Relaxed structures from a DFT study of one N atom on free-standing graphene with a divacancy whose 4 rim atoms are replaced by O

They can include metastable forms, forms that only their symmetry keeps from distorting, and reference structures, such as a clean host or a free molecule. Many lattices were held, and may come from another functional. Learned potentials proposed many of the starting structures, and made any amorphous part.

A sheet (66 C, 1 N and 4 O atoms), relaxed in r2SCAN+rVV10:
71
Lattice="14.7365 0 0 -7.3683 12.7622 0 0 0 14" pbc="T T F"
O 1.863 0.404 6.119
C 4.278 0.37 6.126
C 6.747 0.356 6.137
C 11.74 1.735 6.148
O -0.584 1.817 6.119
C 1.841 1.78 6.126
C 4.297 1.791 6.13
C 6.761 1.772 6.137
C 9.237 1.765 6.146
C 0.619 2.486 6.126
C 3.062 2.497 6.133
C 5.525 2.485 6.138
C 7.996 2.475 6.138
C 10.483 2.457 6.137
C 12.948 2.487 6.131
C -1.821 3.891 6.126
C 0.629 3.901 6.133
C 3.071 3.91 6.149
C 7.992 3.892 6.143
C 10.461 3.878 6.131
C -0.6 4.618 6.13
C 1.849 4.616 6.149
C 9.223 4.594 6.14
C 11.676 4.597 6.13
C -3.068 6.022 6.137
C -0.612 6.028 6.137
C -1.848 6.742 6.136
C -1.857 8.164 6.138
C -3.092 8.883 6.146
C -0.627 8.868 6.143
C -3.115 10.308 6.137
C -0.635 10.285 6.14
C -4.369 11.036 6.148
C -1.874 10.999 6.131
C -1.859 12.412 6.13
C -4.322 12.458 6.131
C 11.684 0.307 6.202
C 9.219 0.352 6.172
C 5.53 3.904 6.157
C 4.304 4.615 6.168
C 6.758 4.603 6.164
C 1.843 6.036 6.168
C 4.301 6.029 6.21
C 6.755 6.02 6.202
C 9.217 6.013 6.158
C 0.614 6.742 6.157
C 3.069 6.741 6.21
C 7.983 6.721 6.193
C 10.438 6.735 6.156
C 7.973 8.134 6.245
C -4.307 8.161 6.171
C 0.605 8.156 6.164
C 1.834 8.861 6.203
C 9.198 8.864 6.215
C -5.579 10.274 6.202
C 1.826 10.275 6.193
O 7.996 10.932 6.234
C 0.597 10.99 6.159
C 3.056 10.973 6.245
C 0.611 12.409 6.156
C 3.076 12.399 6.216
O 5.467 12.392 6.235
C 5.529 6.734 6.25
C 3.065 8.157 6.25
C 5.534 8.151 6.361
C 6.763 8.826 6.395
C 4.29 8.87 6.361
C 4.26 10.271 6.395
C 6.79 10.245 6.727
C 5.476 11.004 6.728
N 6.21 10.757 7.881

A sheet (66 C, 1 N and 4 O atoms, net moment 1 μB), relaxed in r2SCAN+rVV10:
71
Lattice="14.7365 0 0 -7.3683 12.7622 0 0 0 14" pbc="T T F"
O 1.85 0.402 6.1
C 4.269 0.368 6.117
C 6.745 0.356 6.126
C 9.217 0.352 6.15
C 11.746 1.743 6.135
O -0.589 1.809 6.068
C 1.831 1.786 6.097
C 4.29 1.793 6.103
C 6.758 1.773 6.11
C 9.236 1.765 6.123
C 0.617 2.484 6.088
C 3.058 2.495 6.097
C 5.52 2.485 6.099
C 7.994 2.476 6.105
C 10.483 2.462 6.107
C 12.944 2.499 6.096
C -1.825 3.893 6.087
C 0.621 3.902 6.089
C 3.065 3.908 6.093
C 5.525 3.903 6.089
C 7.989 3.895 6.087
C 10.459 3.883 6.086
C -0.602 4.622 6.086
C 1.843 4.614 6.094
C 4.299 4.61 6.09
C 6.756 4.604 6.082
C 9.219 4.6 6.081
C 11.672 4.603 6.088
C -3.071 6.027 6.09
C -0.616 6.031 6.096
C 1.835 6.034 6.102
C 4.293 6.025 6.092
C 6.75 6.02 6.08
C 9.212 6.018 6.081
C -1.851 6.748 6.1
C 0.61 6.744 6.108
C 3.065 6.736 6.104
C 5.522 6.728 6.089
C 7.978 6.73 6.082
C 10.434 6.74 6.089
C 5.514 8.145 6.106
C 7.964 8.142 6.092
C -4.31 8.163 6.102
C -1.859 8.167 6.115
C 0.603 8.161 6.128
C 3.059 8.151 6.127
C -3.098 8.886 6.116
C -0.63 8.872 6.131
C 1.833 8.862 6.147
C 4.292 8.852 6.133
C 6.742 8.85 6.103
C 9.187 8.872 6.107
C -5.584 10.268 6.133
C -3.124 10.311 6.126
C -0.634 10.288 6.142
C -4.386 11.04 6.128
C -1.879 11.001 6.132
C -1.863 12.413 6.127
C 0.611 12.41 6.146
C -4.328 12.462 6.119
C 11.653 0.335 6.22
C 1.839 10.281 6.177
C 4.297 10.265 6.187
C 6.754 10.268 6.151
C 5.536 10.94 6.213
O 7.944 10.937 6.164
C 0.6 10.991 6.159
C 3.069 10.973 6.208
C 3.085 12.397 6.2
O 5.504 12.348 6.496
N 5.841 12.568 7.931

A sheet (66 C, 1 N and 4 O atoms, net moment 3 μB), relaxed in r2SCAN+rVV10:
71
Lattice="14.7365 0 0 -7.3683 12.7622 0 0 0 14" pbc="T T F"
C 11.686 0.301 5.777
O 1.855 0.405 5.768
C 4.274 0.367 5.782
C 6.749 0.354 5.786
C 9.223 0.351 5.785
C 11.749 1.724 5.779
O -0.58 1.81 5.768
C 1.838 1.787 5.779
C 4.296 1.794 5.785
C 6.763 1.773 5.787
C 9.241 1.763 5.785
C 0.626 2.487 5.779
C 3.065 2.496 5.785
C 5.525 2.485 5.787
C 7.997 2.476 5.787
C 10.487 2.453 5.783
C 12.95 2.49 5.777
C -1.822 3.886 5.782
C 0.626 3.904 5.785
C 3.07 3.91 5.789
C 5.53 3.904 5.79
C 7.992 3.893 5.788
C 10.462 3.877 5.785
C -0.597 4.619 5.784
C 1.848 4.615 5.789
C 4.304 4.611 5.791
C 6.76 4.604 5.79
C 9.222 4.598 5.787
C 11.675 4.598 5.785
C -3.07 6.024 5.786
C -0.613 6.029 5.787
C 1.839 6.034 5.791
C 4.297 6.027 5.793
C 6.752 6.02 5.79
C 9.214 6.018 5.787
C -1.849 6.745 5.786
C 0.613 6.742 5.79
C 3.068 6.736 5.792
C 5.526 6.729 5.792
C 7.979 6.734 5.788
C 10.435 6.739 5.786
C 5.517 8.147 5.79
C 7.962 8.144 5.785
C -4.31 8.164 5.785
C -1.857 8.165 5.786
C 0.605 8.158 5.789
C 3.062 8.152 5.791
C -3.096 8.885 5.784
C -0.627 8.87 5.787
C 1.835 8.859 5.79
C 4.295 8.853 5.79
C 6.739 8.859 5.785
C 9.187 8.877 5.782
C -5.585 10.273 5.777
C -3.122 10.31 5.783
C -0.631 10.287 5.786
C 1.84 10.278 5.788
C 4.3 10.267 5.786
C 6.739 10.276 5.779
C -4.384 11.039 5.778
C -1.875 11 5.784
C 0.602 10.99 5.787
C 3.069 10.969 5.785
C 5.527 10.976 5.779
O 7.945 10.952 5.768
C -1.858 12.412 5.784
C 0.616 12.408 5.786
C 3.091 12.396 5.783
O 5.51 12.358 5.768
C -4.321 12.462 5.777
N 0 -0.001 8.232

A sheet (66 C, 1 N and 4 O atoms, net moment 1 μB), relaxed in r2SCAN+rVV10:
71
Lattice="14.7365 0 0 -7.3683 12.7622 0 0 0 14" pbc="T T F"
O 11.954 0.194 6.054
C 11.759 0.279 7.411
C 9.244 0.323 7.827
C 11.771 1.748 7.807
C 9.262 1.751 7.84
C 4.316 10.255 7.841
C 3.079 10.971 7.829
C 5.548 11.004 7.849
N 5.603 12.328 7.808
C 3.085 12.368 7.759
C 6.761 0.343 7.886
O 1.869 0.397 7.893
C 4.287 0.362 7.898
O -0.564 1.827 7.86
C 1.847 1.782 7.895
C 4.308 1.782 7.898
C 6.778 1.757 7.883
C 0.625 2.487 7.89
C 3.073 2.488 7.902
C 5.542 2.472 7.896
C 8.028 2.457 7.875
C 10.519 2.451 7.855
C 12.951 2.486 7.873
C -1.809 3.899 7.925
C 0.641 3.9 7.915
C 3.083 3.901 7.911
C 5.545 3.891 7.906
C 8.013 3.881 7.903
C 10.479 3.871 7.908
C -0.591 4.618 7.932
C 1.861 4.609 7.921
C 4.319 4.6 7.913
C 6.777 4.591 7.913
C 9.241 4.585 7.92
C 11.693 4.598 7.929
C -3.054 6.022 7.944
C -0.603 6.028 7.941
C 1.851 6.029 7.928
C 4.311 6.014 7.917
C 6.768 6.005 7.927
C 9.231 6.007 7.937
C -1.839 6.741 7.946
C 0.625 6.738 7.935
C 3.081 6.731 7.919
C 5.539 6.718 7.922
C 7.997 6.713 7.936
C 10.45 6.731 7.944
C 3.074 8.144 7.903
C 5.528 8.131 7.914
C 7.983 8.125 7.938
C -4.297 8.151 7.942
C -1.85 8.164 7.94
C 0.616 8.152 7.928
C 6.757 8.837 7.928
C -3.086 8.88 7.936
C -0.62 8.865 7.928
C 1.844 8.853 7.909
C 4.308 8.852 7.884
C 9.201 8.851 7.937
C 6.763 10.237 7.908
C -5.58 10.257 7.921
C -3.115 10.303 7.922
C -0.629 10.277 7.91
C 1.843 10.269 7.884
O 7.96 10.901 7.906
C -4.378 11.032 7.915
C -1.87 10.989 7.91
C 0.611 10.979 7.887
C -1.852 12.404 7.899
C 0.627 12.394 7.872
C -4.323 12.456 7.901

A sheet (66 C, 1 N and 4 O atoms), relaxed in r2SCAN+rVV10:
71
Lattice="14.7365 0 0 -7.3683 12.7622 0 0 0 14" pbc="T T F"
O 5.053 12.727 6.177
C 11.737 0.305 7.406
N 5.62 12.343 7.548
C 3.079 12.375 7.615
C 9.239 0.335 7.688
C 9.251 1.76 7.712
C 11.755 1.763 7.699
C 10.5 2.46 7.738
C 1.844 10.273 7.738
C 4.317 10.253 7.694
C 5.551 10.946 7.678
O 7.949 10.915 7.738
C 0.61 10.985 7.746
C 3.076 10.977 7.673
C 0.623 12.399 7.734
C 6.754 0.348 7.752
O 1.858 0.404 7.768
C 4.279 0.363 7.768
O -0.579 1.832 7.759
C 1.839 1.782 7.778
C 4.3 1.785 7.776
C 6.77 1.762 7.756
C 0.62 2.493 7.78
C 3.065 2.492 7.786
C 5.533 2.475 7.775
C 8.016 2.463 7.751
C 12.945 2.496 7.763
C -1.816 3.906 7.812
C 0.633 3.904 7.804
C 3.074 3.903 7.798
C 5.535 3.895 7.792
C 8.003 3.884 7.786
C 10.469 3.879 7.794
C -0.597 4.624 7.819
C 1.853 4.613 7.808
C 4.31 4.602 7.801
C 6.767 4.593 7.8
C 9.231 4.591 7.803
C 11.684 4.602 7.814
C -3.062 6.027 7.823
C -0.608 6.033 7.822
C 1.845 6.031 7.812
C 4.303 6.016 7.806
C 6.76 6.007 7.813
C 9.224 6.009 7.817
C -1.845 6.746 7.822
C 0.619 6.743 7.814
C 3.073 6.732 7.804
C 5.532 6.716 7.81
C 7.99 6.716 7.816
C 10.441 6.735 7.82
C 3.067 8.143 7.782
C 5.524 8.133 7.795
C 7.978 8.123 7.809
C -4.304 8.156 7.811
C -1.854 8.167 7.809
C 0.612 8.157 7.798
C 4.301 8.847 7.762
C 6.752 8.83 7.797
C -3.092 8.883 7.802
C -0.625 8.87 7.794
C 1.841 8.857 7.775
C 9.194 8.858 7.8
C 6.756 10.236 7.751
C -5.582 10.258 7.773
C -3.12 10.307 7.784
C -0.632 10.282 7.772
C -4.385 11.033 7.773
C -1.874 10.995 7.773
C -1.855 12.408 7.763
C -4.327 12.458 7.768

A sheet (66 C, 1 N and 4 O atoms, net moment 1 μB), relaxed in r2SCAN+rVV10:
71
Lattice="14.7365 0 0 -7.3683 12.7622 0 0 0 14" pbc="T T F"
O 5.04 12.7 6.064
N 6.103 12.027 6.73
C 11.536 0.449 6.983
C 5.683 10.911 7.293
C 3.113 10.995 7.321
C 3.053 12.437 7.306
O -0.616 1.817 7.42
C 11.69 1.794 7.386
C 4.354 10.284 7.37
C 0.604 2.471 7.549
C 12.923 2.512 7.456
C 1.874 10.291 7.48
O 1.85 0.378 7.646
C 9.205 0.359 7.597
C 1.819 1.765 7.624
C -1.826 3.896 7.616
C 0.623 3.893 7.6
C -0.595 4.618 7.628
C 0.629 6.744 7.643
C 0.63 8.163 7.616
C 3.09 8.16 7.594
C 1.863 8.871 7.551
C 4.327 8.87 7.577
C -0.608 10.283 7.645
C 0.626 10.99 7.578
C 0.611 12.408 7.648
C 6.744 0.348 7.722
C 4.27 0.352 7.715
C 4.282 1.779 7.729
C 9.221 1.772 7.689
C 3.048 2.479 7.689
C 10.458 2.482 7.66
C 3.063 3.896 7.696
C 1.847 4.608 7.653
C 11.676 4.6 7.728
C -0.599 6.028 7.666
C 1.849 6.032 7.653
C 4.299 6.016 7.744
C -1.832 6.74 7.721
C 3.082 6.739 7.668
C -1.834 8.158 7.721
C -0.603 8.867 7.651
C 6.817 10.169 7.741
C -1.858 10.989 7.704
C -4.325 12.441 7.704
C -1.859 12.401 7.717
C 6.751 1.764 7.774
C 5.511 2.473 7.78
C 7.983 2.472 7.79
C 5.52 3.891 7.809
C 10.455 3.889 7.78
C 4.297 4.599 7.757
C -3.054 6.018 7.78
C 5.527 6.72 7.811
C 5.528 8.129 7.752
C -3.072 8.87 7.777
C -5.546 10.226 7.827
C -3.099 10.295 7.752
O 7.991 10.867 7.806
C -4.362 11.015 7.763
C 7.986 3.887 7.862
C 6.753 4.594 7.87
C 9.22 4.59 7.872
C 6.754 6.004 7.892
C 9.227 6.001 7.907
C 7.994 6.7 7.932
C 10.454 6.721 7.862
C -4.279 8.138 7.853
C 8 8.099 7.936
C 6.777 8.801 7.859
C 9.22 8.832 7.89

A sheet (66 C, 1 N and 4 O atoms, net moment 1 μB), relaxed in r2SCAN+rVV10:
71
Lattice="14.7365 0 0 -7.3683 12.7622 0 0 0 14" pbc="T T F"
N -0.235 1.823 5.661
C 0.699 2.456 6.276
O 1.942 0.421 6.58
C 1.948 1.782 6.563
C 3.123 2.497 6.745
C 0.638 3.884 6.674
C 4.318 0.369 6.819
C 4.342 1.786 6.826
C 3.097 3.913 6.775
C 1.847 4.596 6.771
C -4.369 11.038 6.845
C -4.285 12.461 6.754
C 6.766 0.351 6.934
C 6.779 1.77 6.943
C 5.558 2.488 6.896
C 5.548 3.908 6.909
C -0.598 4.573 6.881
C 4.315 4.615 6.867
C -0.608 6.006 6.884
C 1.847 6.021 6.865
C 4.311 6.032 6.914
C -1.838 6.73 6.925
C 0.617 6.726 6.867
C 3.074 6.731 6.91
C 0.613 8.146 6.898
C 3.069 8.15 6.945
C -4.303 8.168 6.931
C -1.846 8.159 6.911
C -3.083 8.883 6.908
C -0.619 8.86 6.904
C 1.84 8.852 6.935
C 9.196 8.879 6.945
C -5.575 10.287 6.916
C -3.107 10.306 6.878
C -0.625 10.279 6.911
C -1.86 10.992 6.887
C 0.611 10.985 6.948
C -1.832 12.408 6.885
C 9.225 0.346 7.028
C 9.231 1.762 7.045
C 8.004 2.479 6.996
C 8 3.896 7.004
C 6.771 4.613 6.964
C 9.234 4.599 7.036
C 11.69 4.598 7.046
C -3.064 6.023 6.958
C 6.762 6.03 6.972
C 9.221 6.028 6.994
C 5.536 6.737 6.958
C 7.988 6.743 6.982
C 10.442 6.742 6.959
C 5.527 8.16 6.982
C 7.974 8.158 6.973
C 4.303 8.861 6.985
C 6.745 8.878 6.987
C 1.845 10.273 6.968
C 4.311 10.276 7.032
C 6.749 10.296 7.013
C 3.07 10.974 7.021
O 7.962 10.965 6.975
C 0.624 12.4 6.97
C 10.462 2.45 7.126
C -1.824 3.894 7.1
C 10.456 3.881 7.096
C 5.528 11.003 7.074
C 3.081 12.39 7.062
C 11.677 0.319 7.179
O 5.499 12.378 7.183
C 11.686 1.72 7.265
C 12.884 2.5 7.6
O -0.976 2.047 8.339

A sheet (66 C, 1 N and 4 O atoms, net moment 1 μB), relaxed in r2SCAN+rVV10:
71
Lattice="14.7365 0 0 -7.3683 12.7622 0 0 0 14" pbc="T T F"
O 5.102 12.592 5.664
C 11.643 0.36 6.408
C 11.72 1.787 6.747
O -0.603 1.816 6.829
C 12.929 2.496 6.834
C 9.233 1.772 6.917
C 0.602 2.478 6.939
C 10.476 2.482 6.886
C 3.082 12.4 6.909
C 9.23 0.344 6.966
O 1.852 0.389 7.038
C 1.825 1.774 7.001
C 4.289 1.783 7.041
C 6.757 1.768 7.02
C 3.051 2.487 7.028
C 5.521 2.478 7.033
C 8.001 2.471 6.978
C -1.823 3.904 6.952
C 0.623 3.896 6.982
C 3.064 3.901 7.034
C 5.526 3.896 7.044
C 7.993 3.892 7.011
C 10.457 3.892 6.969
C -0.602 4.621 6.994
C 1.845 4.611 7.03
C 9.222 4.597 7.019
C 11.68 4.606 6.986
C -3.059 6.027 7.045
C -0.607 6.033 7.047
C 4.275 0.363 7.068
C 6.75 0.353 7.054
C 4.301 4.605 7.058
C 6.758 4.598 7.051
C 1.844 6.034 7.07
C 4.299 6.018 7.102
C 6.756 6.009 7.106
C 9.224 6.012 7.072
C -1.841 6.746 7.067
C 0.621 6.748 7.08
C 3.074 6.74 7.105
C 5.527 6.723 7.148
C 7.991 6.71 7.119
C 10.446 6.733 7.081
C -4.294 8.15 7.129
C -1.847 8.169 7.103
C 0.619 8.164 7.116
C 3.076 8.157 7.147
C -3.082 8.882 7.127
C -0.615 8.874 7.111
C 1.851 8.87 7.145
C -3.111 10.306 7.135
C -0.622 10.287 7.102
C 1.861 10.29 7.127
C -1.867 10.996 7.105
C 0.62 10.994 7.087
C 3.108 10.999 7.127
C -1.858 12.41 7.082
C 0.619 12.409 7.055
C -4.329 12.452 7.097
C 5.527 8.129 7.237
C 7.991 8.114 7.188
C 9.207 8.843 7.194
C 4.31 8.87 7.24
C -4.376 11.032 7.167
C 6.766 8.814 7.267
C -5.567 10.248 7.257
C 4.322 10.273 7.335
C 6.798 10.19 7.445
O 7.974 10.875 7.427
C 5.589 10.935 7.728
N 5.672 12.065 8.336
